Simulation summary

With MACE-MPA-0 (machine-learned potential), we obtain for neutral hydrogen in an interstitial position in TiTaMo2Si8 in C222, No. 21 (pure-element reservoirs, 24-atom supercell) a ΔE_f of 0.87 eV.